{"compound": "La2InGe2", "space_group": "P4/mbm", "method": "DFT-r2SCAN", "heat of formation [eV per atom]": -0.87}
{"compound": "RbAuHfTe3", "space_group": "P21/m", "method": "r²SCAN+rVV10", "heat of formation [eV per atom]": -0.87}